Simulation summary

We ran PBEsol on In2GaN3 (space group P-3m1) and found that its density is 8.205 g/cm³, its mean nearest-neighbour (NN) spacing is 2.234 Å, its a is 3.189 Å, its c-axis length is 7.843 Å and its ⟨d_NN⟩ (Ga site, 6-fold coordination) is 2.176 Å.